1. NaInSe<sub>2</sub>(01-12)/GaS(0001) heterojunction: r²SCAN+rVV10 with HSE06 band edges valence offset (film less substrate) -0.212 eV, conduction offset (film less substrate) -0.708 eV
2. Pt<sub>6</sub>Si<sub>5</sub>(001) on top of Pd(111): r²SCAN+rVV10 work of separation 4.45 J/m², shortest distance across 2.21 Å, contact potential -0.232 eV
3. Cu<sub>3</sub>Sn (Cmcm, #63): r²SCAN density 9.15 g/cm³, energy above competing phases 30 meV/atom, cohesive energy 3.71 eV/atom, states at Fermi level 0.23 per eV per atom; vs experiment: Cu3Sn (phase not stated): density 8.9 g/cm³ (298 K)
4. V<sub>6</sub>Si<sub>5</sub>(011) on top of FePt(100): r²SCAN+rVV10 work of separation 3.40 J/m², shortest distance across 2.32 Å, contact potential -0.0399 eV
5. Nb<sub>3</sub>Ti on an a-Al<sub>2</sub>O<sub>3</sub> substrate: r²SCAN (remark: a learned potential made the glass) work function of the parted electrode 3.73 eV, unrelaxed work of separation 3.38 J/m²
6. Ti<sub>9</sub>Se<sub>2</sub>(010) on top of BaHCl(001): r²SCAN+rVV10 (remark: this method failed a lab check: work of separation) work of separation 0.571 J/m²
7. Ti<sub>5</sub>Si<sub>4</sub>(100) on top of Cu<sub>2</sub>GeTe<sub>3</sub>(010): r²SCAN+rVV10 work of separation 2.07 J/m², shortest distance across 2.31 Å, contact potential -0.817 eV
8. WSi<sub>2</sub> contact to InAlAs<sub>2</sub>(110): r²SCAN interface energy 1.85 J/m²